## LiNbO3-type ZnGeO3 (space group R3c), +1% uniaxial strain along [11-20]
DFT-LDA results
E_strain: 0.947 meV per atom
uniaxial tensile stress (negative in compression): 3.264 GPa

## Ruddlesden–Popper Ti2Sr3O7 (space group I4/mmm), +0.8% biaxial strain in the (001) plane
r²SCAN+D3(BJ)-ATM results
E_strain: 1.600 meV per atom
⟨σ∥⟩ (tension positive): 2.458 GPa